Computed values

Compound & Space group & Case & Method & Remark & Heat of formation [eV atom⁻¹] \\
\hline
Pb₃SnSe₂Te₂ & R3m, rhombohedral & - & PET-MAD-S 1.6 (machine-learned potential) & - & -0.53 \\
Zr₂PtS₂Se₄ & P3m1, trigonal & - & vdW-DF2 & doubtful: it includes the strain energy of another functional's geometry & -1.12 \\
Ge₂Sn₂STe₃ & P4mm, tetragonal & - & LAK & - & -0.08 \\
CaSn2Zn3O6 & P4mm & - & HSE06+D3(BJ) & doubtful: it includes the strain energy of another functional's geometry & -1.44 \\
Ti₂TaMoC₃ & P1̄, triclinic & P-1 order with 80% unlike pairs & LDA & doubtful: it includes the strain energy of another functional's geometry & -0.69 \\
GaB₂Sb₃ & Imm2, orthorhombic & - & HSE06 & - & 0.23 \\
Sc₂TaC₂ & C2/c, monoclinic & - & HSE06 & - & -0.75 \\
Fe₃ZnGe₂ & P6/mmm, hexagonal & - & PET-OMat-S (machine-learned potential) & - & -0.08 \\